Q: What does r²SCAN+U give for MnHgF6 (space group R-3, No. 148)?
A: The nearest neighbours (Mn–F) is 1.81 Å and the nearest neighbours (Hg–F) is 2.30 Å.

Task: estimate the r²SCAN result for Re2ThRb2N6 (space group C2/m, No. 12).
Answer: hole mass (along b) 0.99 m_e, hole mass (at 2° from a) 1.1 m_e and hole mass (at 2° from the normal to the ab plane) 13 m_e

Q: What does r²SCAN give for CoMg4 (space group Ibam, No. 72)?
A: The states at the Fermi level is 0.36 per eV per atom.

Q: What does r²SCAN+rVV10 give for MgBiRbSe3 (space group P21/m, No. 11)?
A: The mean Bader charge (Rb) is 0.82 e, the mean Bader charge (Bi) is 1.15 e, the mean Bader charge (Mg) is 1.64 e and the mean Bader charge (Se) is -1.20 e.

Task: estimate the r²SCAN result for Ag2Cu9Y (space group R-3m, No. 166).
Answer: field gradient Vzz (Y) 5.25 ×10²¹ V/m², field gradient's asymmetry (Y) 0.00, field gradient Vzz (Ag) 0.75 ×10²¹ V/m² and field gradient's asymmetry (Ag) 0.00

Q: What does r²SCAN give for NiZr4N2 (space group Cmcm, No. 63)?
A: The mean Bader basin volume (Zr) is 14.4 Å³, the mean Bader basin volume (Ni) is 22.0 Å³ and the mean Bader basin volume (N) is 12.8 Å³.

Q: What does r²SCAN+rVV10 give for CdTlKGeTe4 (space group I222, No. 23)?
A: The mean Bader basin volume (K) is 20.4 Å³, the mean Bader basin volume (Tl) is 30.4 Å³, the mean Bader basin volume (Cd) is 22.3 Å³, the mean Bader basin volume (Ge) is 19.5 Å³ and the mean Bader basin volume (Te) is 40.6 Å³.

Q: What does r²SCAN give for CoU (space group I213, No. 199)?
A: The reflectance (450 nm) is 63 %, the reflectance (550 nm) is 63 %, the reflectance (633 nm) is 64 % and the reflectance (650 nm) is 64 %.

Q: What does r²SCAN give for AlRhFeZr (space group F-43m, No. 216)?
A: The nearest neighbours (Fe–Al) is 2.68 Å and the nearest neighbours (Zr–Rh) is 2.68 Å.

Task: estimate the r²SCAN+rVV10 result for CaAg2Rb3Br9 (space group P-3m1, No. 164).
Answer: width of hyperbolic range 0.00 eV and mean interband ε2 from 800 to 2500 nm 7.6

Task: estimate the r²SCAN+rVV10 result for Cr2SeSBr2 (space group Pmm2).
Answer: mean Bader basin volume (Cr) 10.1 Å³, mean Bader basin volume (Se) 25.6 Å³, mean Bader basin volume (S) 24.2 Å³ and mean Bader basin volume (Br) 33.7 Å³

Task: estimate the r²SCAN+rVV10 result for C14H14O3 (space group P-1).
Answer: mean electron effective mass 11.00 electron masses

Task: estimate the r²SCAN result for PdZr4N2 (space group Cmcm, No. 63).
Answer: plasma frequency 3.27 eV, rms Fermi velocity 3.32 ×10⁵ m/s, resistivity times mean free path 16.2 ×10⁻¹⁶ Ω m², lowest plasma frequency 2.30 eV, highest plasma frequency 4.02 eV and resistivity times mean free path along best axis 10.9 ×10⁻¹⁶ Ω m²

Q: What does r²SCAN give for Cu2AgSe3 (space group Cc, No. 9)?
A: The plasma frequency is 3.64 eV, the rms Fermi velocity is 3.65 ×10⁵ m/s, the resistivity times mean free path is 14.8 ×10⁻¹⁶ Ω m², the lowest plasma frequency is 3.48 eV, the highest plasma frequency is 3.90 eV and the resistivity times mean free path along best axis is 13.3 ×10⁻¹⁶ Ω m².

Task: estimate the r²SCAN+rVV10 result for TaTl3Se2S2 (space group Fmm2, No. 42).
Answer: electron mass (along b) 0.49 m_e, electron mass (along c) 0.97 m_e and electron mass (along a) 3.0 m_e

Q: What does r²SCAN+U give for Sr2Cu2FeAlO7 (space group Ima2)?
A: The bulk modulus is 121 GPa.

Q: What does r²SCAN give for CuIrY2 (space group P4/mmm, No. 123)?
A: The interband ε2 (0.5 eV) is 44, the interband ε2 (0.75 eV) is 32, the interband ε2 (1 eV) is 30, the interband ε2 (1.25 eV) is 17, the interband ε2 (1.5 eV) is 11 and the interband ε2 (2 eV) is 12.

Task: estimate the r²SCAN shifted to the HSE06 gap result for MnK3H6 (space group Fm-3m, No. 225).
Answer: refractive index at long wavelengths 1.68, electronic permittivity 2.84, refractive index at 589 nm 1.72, onset of direct absorption at 1 per μm 4.82 eV, theoretical onset above band gap 2.22 eV and onset of direct absorption at 10 per μm 5.96 eV

Q: What does r²SCAN give for FeY6Ge2 (space group P-62m, No. 189)?
A: The formation energy is -0.49 eV per atom.

Task: estimate the r²SCAN result for Ca3Pu2ZrN6 (space group C2/m).
Answer: site moments (Pu) 3.68 μB and site moments (Zr) 0.04 μB

Task: estimate the r²SCAN result for ZnAu8Mn2 (space group C2/m, No. 12).
Answer: mean Bader basin volume (Mn) 11.2 Å³, mean Bader basin volume (Au) 18.9 Å³ and mean Bader basin volume (Zn) 11.7 Å³

Task: estimate the r²SCAN shifted to the HSE06 gap result for YHo3Li4S8 (space group R-3m, No. 166) (remark: 4f levels left out).
Answer: onset of direct absorption at 1 per μm 3.89 eV, theoretical onset above band gap 1.01 eV, onset of direct absorption at 10 per μm 3.95 eV, direct absorption at 589 nm 0.00 per μm and efficiency of an ideal solar cell 0.5 μm thick by direct absorption 0.1 %

Task: estimate the r²SCAN+rVV10 result for the 151Eu Mössbauer spectrum of K2EuSiSe5 (space group P21/c).
Answer: isomer shift against EuF3 (Eu) -12.5 mm/s, quadrupole coupling (Eu) -9.78 mm/s, field gradient Vzz (Eu) -7.78 ×10²¹ V/m² and field gradient's asymmetry (Eu) 0.49

Q: What does r²SCAN+rVV10 give for AgFr5PoO2 (space group P4/mmm, No. 123)?
A: The energy above hull is 12 meV/atom, the density is 6.61 g/cm³ and the formation energy with spin-orbit coupling is -1.027 eV/atom.

Q: What does r²SCAN+rVV10 give for Ba4KAs3O (space group I4/mcm, No. 140)?
A: The hole mass (in the ab plane) is 0.97 m_e and the hole mass (along c) is 2.0 m_e.

Task: estimate the r²SCAN result for AlGa2Hf2 (space group Fdd2, No. 43).
Answer: reflectance (450 nm) 47 %, reflectance (550 nm) 50 %, reflectance (633 nm) 52 % and reflectance (650 nm) 52 %

Q: What does r²SCAN give for Al3Sr3Si2 (space group Cmcm, No. 63)?
A: The plasma frequency is 2.34 eV, the rms Fermi velocity is 3.87 ×10⁵ m/s, the resistivity times mean free path is 40.2 ×10⁻¹⁶ Ω m², the lowest plasma frequency is 1.16 eV, the highest plasma frequency is 3.33 eV and the resistivity times mean free path along best axis is 21.3 ×10⁻¹⁶ Ω m².

Q: What does HSE06 give for LiMnUS4 (space group Imma)?
A: The theoretical band gap is 1.03 eV.

Task: estimate the r²SCAN result for HfLi2K2S4 (space group C2/m, No. 12).
Answer: mean Bader basin volume (K) 21.0 Å³, mean Bader basin volume (Li) 3.3 Å³, mean Bader basin volume (Hf) 12.6 Å³ and mean Bader basin volume (S) 32.7 Å³

Q: What does r²SCAN give for ZrAgGe2O7 (space group C2, No. 5)?
A: The mean Bader basin volume (Ag) is 16.6 Å³, the mean Bader basin volume (Zr) is 10.2 Å³, the mean Bader basin volume (Ge) is 7.6 Å³ and the mean Bader basin volume (O) is 15.0 Å³.

Q: What does r²SCAN+rVV10 give for trigonal Te (space group P3121)?
A: The hole mass (in the ab plane) is 0.22 m_e and the hole mass (along c) is 0.15 m_e.
In experiments on it, the hole mass is 0.109 m_e (single crystal, in the basal plane, low temperature, small systematic error from permittivity used, cyclotron resonance) and the hole mass is 0.264 m_e (single crystal, along c, low temperature, small systematic error from permittivity used, cyclotron resonance).

Task: estimate the r²SCAN result for MnAgOTe (space group P4/nmm, No. 129).
Answer: reflectance (450 nm) 29 %, reflectance (550 nm) 19 %, reflectance (633 nm) 15 % and reflectance (650 nm) 22 %